Q: What does r2SCAN on HSE06 geometries give for P on Si's site next to a vacancy of N in β-Si3N4 (P63/m) (charge -1, spin 1/2, on the N site with 3 Si at a mean 1.74 Å, about C1 symmetry, nucleus: Si with 3 N at 1.80 to 1.81 Å, 2.69 Å from the atom with the most spin) (remark: this charge is never the stable one; the isotropic part lacks core polarization)?
A: The ²⁹Si isotropic hyperfine coupling constant is -424 MHz and the ²⁹Si anisotropic HFCC A_aniso (A∥ = A_iso + 2A_aniso) is -20.9 MHz.

Q: What does r2SCAN give for an O atom (bonded to 2 In and 2 Zn; 3.42 Å from the defect) at an O vacancy holding two H (charge +2; as one H on metal and a hydroxyl; the missing O was bonded to 1 In, 1 Ga and 2 Zn; nearest metals Zn at 1.7 Å, Ga at 2.0 Å, Zn at 2.1 Å, In at 3.0 Å and Ga at 3.4 Å) in amorphous mixed oxide of indium, gallium and zinc in the atomic proportions 3:1:2 (remark: such values missed their lab check; a learned potential made the glass; includes a lasting rearrangement of the glass)?
A: The oxygen-17 quadrupolar coupling C_Q is -1.84 MHz and the η (EFG) is 0.41.

Q: What does r2SCAN+rVV10 give for P21/c ZrO2 co-doped with 3.12% Gd on the cation sublattice and 1.56% F on the anion sublattice (unstressed, disorder represented by a single Zr31GdO63F quasirandom cell)?
A: The unit-cell angle β is 99.1 ° and the V per cation is 35.27 Å³.

Q: What does rev-vdW-DF2 give for CCHO* → CCO* + H* on Mo(111)?
A: The carbon-hydrogen distance in the activated complex (bond being broken) is 1.49 Å, the magnitude of the imaginary vibrational wavenumber at the saddle point, slab kept rigid is 695 1/cm, the Bader charge on the adsorbate in the transition state (net) is -1.83 e and the E_ZPE(TS) − E_ZPE(IS) is -0.14 eV.

Q: What does BEEF-vdW on rescaled rev-vdW-DF2 geometries give for O substituting for one Co atom at a depth of 0.9 Å in Co/Si-terminated CoSi(100) (off-site relaxation of O) (remark: the same calculation in rev-vdW-DF2 missed its lab check on pure metals)?
A: The E_segr from a like site at 4.3 Å depth to this site (negative if exothermic) is -2.57 eV.

Task: estimate the transition-state theory on r2SCAN+rVV10 result for the reaction RuCp2 → C10H9Ru* + H* (by C-H scission; RuCp2 = bis(cyclopentadienyl)ruthenium) at a full inhibitor layer of acetic acid (bound by AcOH → C2H3O2* + ½ H2; 7.6 per nm²), less one molecule per cell, on bare Ru(0001) (1.57 nm² cell, gas at 10 Pa) (remark: not checked against measurements; assumes that the H is carried off; with estimated vibrations).
Answer: common logarithm of the net per-site reaction rate in s⁻¹ at 150 °C, competition from other reactions ignored -25.0, common logarithm of the net per-site reaction rate in s⁻¹ at 250 °C, competition from other reactions ignored -20.3 and common logarithm of the net per-site reaction rate in s⁻¹ at 350 °C, competition from other reactions ignored -17.1

Task: estimate the r2SCAN on HSE06 geometries result for the point defect La_Zr in HfZrO4 (#7) (polar orthorhombic phase, Hf and Zr in alternate (001) planes, charge +1, spin 1, about C1 symmetry, nucleus: O with 1 O at 2.08 Å, 2 Hf at 2.20 to 2.31 Å and 2 Zr at 2.22 to 2.27 Å, 6.4 Å from the atom with the most spin) (remark: a lower, rearranged state exists; the defect's images may have set the spin's place).
Answer: oxygen-17 quadrupole coupling constant (QCC) -5.87 MHz and Voronoi spin population of the atom 0.376 electrons

Task: estimate the rev-vdW-DF2//r2SCAN+rVV10 result for EtCOOH adsorbed on amorphous SiO2 with 4.1 OH per nm² (molecular adsorption, coverage 0.69 nm⁻²) (remark: the same calculation in r2SCAN+rVV10 missed its lab check; one small patch, and a learned potential made the glass; the surface is metastable, as it has a lower form).
Answer: binding energy to the surface (negative if bound) -1.11 eV

Task: estimate the ωB97M-V/SMD//B3LYP-D4 result for the aqueous-phase HBr attack that cleaves the Al–O bond of the Al-silicate model cluster Al(OH)2(H2O)-OSi(OH)3 (route starting with metal binding of the new group, in 1 M pre-associated etchant with 3 extra explicit solvent waters) (remark: this method missed its lab check; the change with temperature is unreliable; the metal has fewer neighbors than in many solids, so may react far more easily than its film; the metal may hold too few waters; ωB97M-V's barriers on metals are below measured ones; forms with a further bridge, which can be much lower, were left out).
Answer: effective activation Gibbs energy at 80 °C (maximum rise above the lowest preceding minimum, reactants included) 60.5 kJ/mol and decadic logarithm of the Eyring–Polanyi rate per bond in s⁻¹ at 80 °C with the pre-formed etchant complex at 1 mol dm⁻³ 3.9

Q: What does r2SCAN give for an O atom (bonded to 3 In and 2 Zn; to 2 In and 2 Zn without the defect; 3.39 Å from the defect) at an O vacancy holding one H (charge +1; as H on metal; the missing O was bonded to 2 In and 1 Zn; nearest metals In at 2.0 Å, Zn at 2.1 Å, In at 2.2 Å, In at 3.1 Å and Zn at 3.7 Å) in amorphous In-Zn oxide (In:Zn = 1:1) (remark: not checked against measurements; a learned potential made the glass; without the cell's charged background, about 0.2 eV higher per unit of positive charge; with the core hole its sign may differ)?
A: The initial-state O 1s core-level shift (CLS) from the mean O binding energy in the defect-free film is 0.33 eV and the initial-state O 1s core-level binding energy shift relative to the same atom in the defect-free structure is -0.01 eV.

Task: estimate the r2SCAN result for an O atom (bonded to 3 In and 1 Ga; 2.95 Å from the defect) at interstitial H (charge +1; as a hydroxyl; nearest metals Ga at 2.5 Å, In at 2.6 Å, In at 2.8 Å, Zn at 2.8 Å and Ga at 2.8 Å) in amorphous InGaZnO4 (remark: such values missed their lab check; a learned potential made the glass; the sign means little, as η is near 1).
Answer: oxygen-17 quadrupolar coupling C_Q -4.08 MHz and η (EFG) 0.96

Q: What does r2SCAN ΔSCF give for the As_Si-C_i complex in 4H-SiC (4H polytype, charge -1, on the Si site with 4 C at 1.89 to 1.90 Å, atom: Si with 5 C at 1.86 to 1.96 Å, 2.0 Å from the defect) (remark: such values missed their lab check; the frozen core may make Si's shifts 10 to 20% too large)?
A: The Si 2p core-level shift relative to the same site in the perfect crystal is -0.69 eV, the ΔEB(Si 2p) relative to the perfect-crystal Si site average is -0.67 eV, the initial-state contribution to the Si 2p core-level shift relative to the same site in the perfect crystal is -0.60 eV and the final-state relaxation contribution to the Si 2p BE shift from the perfect-lattice value at the same site is -0.09 eV.

Q: What does LAK ΔSCF on r2SCAN geometries give for an O atom (neighbours Ga at 2.05 Å (which has 5 O), In at 2.11 Å (5 O), In at 2.24 Å (6 O), In at 2.29 Å (6 O)) in amorphous mixed oxide of indium, gallium and zinc in the atomic proportions 4:1:1 (pristine structure from quench run 1) (remark: not checked against measurements; a learned potential made the glass)?
A: The O 1s BE shift vs. mean O BE of the defect-free film is 0.10 eV.

Task: estimate the r2SCAN on r2SCAN+rVV10 geometries result for an N atom (bonded to H and 2 C) of gaseous pyrrolidine (free gas-phase molecule).
Answer: Bader charge on N in the ground state -1.13 e and final-state Bader charge of N, including the core-hole charge -1.14 e

Q: What does rev-vdW-DF2 give for cyclo[CH(SiI3)CHCHCHCH] adsorbate on the Si-terminated (111) surface of CoSi2 (remark: this method missed its lab check on binding energies)?
A: The Gibbs adsorption energy within the harmonic approximation at 200 °C and 10 Pa is 0.44 eV, the Gibbs adsorption energy within the harmonic approximation at 300 °C and 10 Pa is 0.77 eV and the Gibbs adsorption energy within the harmonic approximation at 400 °C and 10 Pa is 1.09 eV.

Q: What does harmonic transition-state theory on rev-vdW-DF2 give for SiH2_ads → SiH_ads + H_ads on silicon-terminated tetragonal MoSi2(112) (remark: this method missed its lab check on barriers; the surface itself rearranges; no saddle, as the path falls straight to the products)?
A: The base-10 logarithm of the forward reaction rate constant in s⁻¹ at 200 °C is 6.7, the base-10 logarithm of the forward reaction rate constant in s⁻¹ at 300 °C is 7.7, the base-10 logarithm of the forward reaction rate constant in s⁻¹ at 400 °C is 8.4 and the common logarithm of the rate constant of the back reaction in s⁻¹ per site, at 300 °C and unit coverages is 6.0.

Q: What does r2SCAN+rVV10 give for strontium-doped HfO2 in the polar Pca2_1 phase, Sr on 6.25% of cation sites with compensating V_O on 3.12% of O sites (unstressed, disorder represented by a single Hf30Sr2O62 quasirandom cell)?
A: The average Born effective charge of Sr is 2.65 e, the average Born effective charge of Hf is 5.14 e and the average Born effective charge of O is -2.57 e.

Q: What does HSE06 on r2SCAN geometries give for an O atom (bonded to 1 In, 1 Ga and 1 Zn at 1.85 to 2.03 Å) in amorphous In-Ga-Zn oxide (In:Ga:Zn = 2:1:1) (defect-free, quenched sample 1) (remark: such values missed their lab check; a learned potential made the glass)?
A: The oxygen-17 quadrupolar coupling C_Q is 5.67 MHz.

Task: estimate the harmonic transition-state theory on r2SCAN+rVV10//rev-vdW-DF2 result for *AlH2Cl → *AlHCl + *H on Al3Ta(110) (Al-terminated) (remark: the same calculation in rev-vdW-DF2 missed its lab check on barriers).
Answer: base-10 logarithm of the forward reaction rate constant in s⁻¹ at 200 °C 5.6, base-10 logarithm of the forward reaction rate constant in s⁻¹ at 300 °C 7.1, base-10 logarithm of the forward reaction rate constant in s⁻¹ at 400 °C 8.1 and base-10 logarithm of the reactive sticking coefficient at 300 °C 0.0

Task: estimate the binary-encounter-Bethe (BEB) theory on Hartree-Fock orbitals with an ωB97M-V threshold result for gaseous SnMe2(OH)2 (name: dihydroxodimethyltin) (remark: not checked against measurements).
Answer: kiz (Maxwellian, Te = 2 eV) 1.8e-16 m³/s, kiz (Maxwellian, Te = 3 eV) 1.7e-15 m³/s, kiz (Maxwellian, Te = 5 eV) 1.3e-14 m³/s and kiz (Maxwellian, Te = 10 eV) 7.8e-14 m³/s

Q: What does transition-state theory on r2SCAN+rVV10 give for the reaction Mo(CO)6 → Mo(CO)5* + CO on TiN(111), with a full layer of O in the places of the next N, and H on one O in three (0.93 nm² cell, gas at 10 Pa) (remark: this method missed its lab check on sticking probabilities; the saddle may be that of another motion)?
A: The Arrhenius activation energy referenced to the adsorbed state at 250 °C is 1.31 eV, the log10 of the prefactor of the reaction from the adsorbed state in s⁻¹ at 250 °C is 13.2, the log10[k(250 °C)/s⁻¹] for the adsorbed precursor state reacting is 0.6, the log10 of the reverse rate constant in s⁻¹ at 250 °C is 4.4 and the log10 of the reactive sticking probability at 250 °C is -12.3.

Q: What does HSE06 give for Y3NiAl3Ge2 (#189) (geometry optimized at the r²SCAN level)?
A: The average Fermi velocity is 5.21 ×10⁵ m/s.

Task: estimate the r2SCAN-D4//ωB97X-D3(BJ) result for the gas-phase ion-pair dissociation e⁻ + CFClI2 → CFI2⁺ + Cl⁻ + e⁻ (remark: not checked against measurements).
Answer: thermochemical threshold at 0 K 7.06 eV

Task: estimate the ωB97M-V//ωB97X-D3(BJ) result for gaseous CoCp(N2) (name: (cyclopentadienyl)(dinitrogen)cobalt).
Answer: Co 3d weight in the hole orbital created by vertical ionization 94 %, C 2p weight in the hole orbital created by vertical ionization 4 % and root-mean-square radius of the orbital emptied on vertical ionisation 0.9 Å